Q: What does r²SCAN+rVV10 give for Cs4ZnSe3 (P213)?
A: The G-modulus is 5 GPa and the Young's modulus (Y) is 13 GPa.

Task: estimate the r²SCAN+rVV10 result for SrOsSi (P4/nmm).
Answer: G-modulus 31 GPa and Young's modulus (Y) 71 GPa

Q: What does r²SCAN+rVV10 give for PdAuTl₃ (P3m1)?
A: The G-modulus is 10 GPa and the Young's modulus (Y) is 30 GPa.

Q: What does r²SCAN+rVV10 give for Cs₆Li₅AlAs₂Te₂Se₂ (Pma2)?
A: The G-modulus is 13 GPa and the Young's modulus (Y) is 33 GPa.

Task: estimate the r2SCAN meta-GGA result for Ta₂SiO₇ (C2/c).
Answer: G-modulus 72 GPa and Young's modulus (Y) 178 GPa

Q: What does r²SCAN+U give for Sr₇CrTa₄V₄O₂₄ (P2/c)?
A: The G-modulus is 94 GPa and the Young's modulus (Y) is 240 GPa.

Q: What does r²SCAN+rVV10 give for TlGaO₂(OH)₂ (Cm)?
A: The G-modulus is 30 GPa and the Young's modulus (Y) is 82 GPa.

Q: What does r2SCAN meta-GGA give for AgCu₂VO₄ (C2/c)?
A: The G-modulus is 18 GPa and the Young's modulus (Y) is 49 GPa.

Task: estimate the r2SCAN meta-GGA result for Pt₂Si₃ (P2₁/c).
Answer: G-modulus 85 GPa and Young's modulus (Y) 218 GPa

Task: estimate the r2SCAN meta-GGA result for KGaTi₃O₈ (P2/m).
Answer: G-modulus 46 GPa and Young's modulus (Y) 125 GPa

Task: estimate the r2SCAN meta-GGA result for 2H-YCuO₂ (P6₃/mmc).
Answer: G-modulus 36 GPa and Young's modulus (Y) 100 GPa

Task: estimate the r2SCAN meta-GGA result for kesterite Ag2ZnGeS4 (I-4).
Answer: G-modulus 18 GPa and Young's modulus (Y) 50 GPa

Task: estimate the r²SCAN+rVV10 result for LiBaCuSnS₄ (I-4).
Answer: G-modulus 19 GPa and Young's modulus (Y) 52 GPa

Task: estimate the r2SCAN meta-GGA result for AgTi₂O₅ (Cmcm).
Answer: G-modulus 25 GPa and Young's modulus (Y) 72 GPa

Task: estimate the r²SCAN+rVV10 result for B1 InN.
Answer: G-modulus 113 GPa and Young's modulus (Y) 283 GPa

Q: What does r²SCAN+rVV10 give for Cu₃Al₅As₂Se₆ (I2₁3)?
A: The G-modulus is 34 GPa and the Young's modulus (Y) is 89 GPa.

Task: estimate the r²SCAN+U result for delafossite CuCoO2 (R-3m) (no spin).
Answer: G-modulus 74.4 GPa and Young's modulus (Y) 199 GPa

Q: What does r2SCAN meta-GGA give for K₃Y₃AgMgGaSe₃S₆ (P1)?
A: The G-modulus is 23 GPa and the Young's modulus (Y) is 60 GPa.

Q: What does r2SCAN meta-GGA give for BaSrRu4As4 (P4/mmm)?
A: The G-modulus is 42 GPa and the Young's modulus (Y) is 109 GPa.

Q: What does r²SCAN+D4 give for SbAsSeS₂ (P2₁)?
A: The G-modulus is 13 GPa and the Young's modulus (Y) is 32 GPa.

Task: estimate the r2SCAN meta-GGA result for KAcS₂ (R-3m).
Answer: G-modulus 22 GPa and Young's modulus (Y) 56 GPa

Task: estimate the r2SCAN meta-GGA result for NaAgBeSiS4 (C2221).
Answer: G-modulus 19 GPa and Young's modulus (Y) 50 GPa

Task: estimate the r2SCAN meta-GGA result for LiTlBa2Mg4W2O8(PO4)4 (R3).
Answer: G-modulus 40 GPa and Young's modulus (Y) 98 GPa

Task: estimate the r2SCAN meta-GGA result for Gd₂RuO₆ (P-3).
Answer: G-modulus 58 GPa and Young's modulus (Y) 152 GPa